r²SCAN gives γ-magnesium hydride (Pbcn) (+1.6% strain applied along the [010] axis) a mh* (harmonic average over directions) of 1.252 m₀, an E(ε) − E(0) of 0.534 meV/atom and a tension-positive uniaxial stress of 1.247 GPa.
r²SCAN predicts that rhombohedral Pd3Pt2Ni3 (R3m) has a total magnetic moment per atom of 0.54 μB per atom.
GGA-PBEsol gives K3RbCl8F4 (I4/mmm) a volume per atom of 24.7 Å3/atom.
PET-OMat-S (machine-learned potential) gives tetragonal Pd12AuIn3 (P4/mmm) a min. optical phonon freq. at Γ (imag. as negative) of 45.02 cm⁻¹.